Simulation summary

cubic Li₃TeF (Pm-3m) was studied in r2SCAN+rVV10, where its crystallographic density Dx equals 3.81 g cm⁻³ and its cohesion energy equals 3.57 eV per atom.

Sc5Co2Ge (I4/mcm) was studied in DFT-r2SCAN, where its crystallographic density Dx equals 4.51 g cm⁻³, its formation energy with respect to competing phases equals 77 meV atom⁻¹ and its cohesion energy equals 4.56 eV per atom.

Within DFT-r2SCAN, cubic Fe₂Al₃Si (Fd-3m) is found to have a crystallographic density Dx of 4.75 g cm⁻³, a formation energy with respect to competing phases of 8 meV atom⁻¹, a cohesion energy of 4.38 eV per atom and a Fermi-level density of states of 0.32 per eV per atom.

orthorhombic ErNiB₂ (Pnma) was studied in DFT-PBE, where its crystallographic density Dx equals 8.91 g cm⁻³, its formation energy with respect to competing phases equals 89 meV atom⁻¹ and its Fermi-level density of states equals 0.53 per eV per atom.